Simulation summary

r²SCAN gives ZrAgZnC2 in I-4m2 (-2.4% biaxial strain in the (001) plane) a density of states within about 0.2 eV of the Fermi energy of 0.413 states/eV per atom, a total energy per atom referenced to zero strain of 14.13 meV/atom and a half-trace of the in-plane stress tensor (compression negative) of -5.182 GPa.

GGA-PBEsol predicts that orthorhombic CoCuSi2 in Pmc21 ((001) biaxial strain, ε_∥ = +2.25%, ε_⊥ = 0) has a density of states within about 0.2 eV of the Fermi energy of 0.332 states/eV per atom and a half-trace of the in-plane stress tensor (compression negative) of 7.032 GPa.